Crystal	System	Method	Remark	Onset energy of the oxygen K-edge NEXAFS spectrum at the 0.25 Mb level [eV]	O K-edge absorption centroid position in the 528–548 eV window [eV]	Position of the 1st of 2 absorption peaks at the O K edge [eV]	E_peak (O K-edge XAS, 2nd of 2 peaks) [eV]
a-InGaZnO (In:Ga:Zn = 1:4:1)	O atom (neighbours Ga at 1.82 Å (which has 4 O), Ga at 1.85 Å (4 O)), melt-quench model no. 6, without defects, 1 eV smearing, energy calibration from the experimental ZnO peak position	r2SCAN with half a core hole	such values missed their lab check; a learned potential made the glass	532.48	538.60	535.3	542.9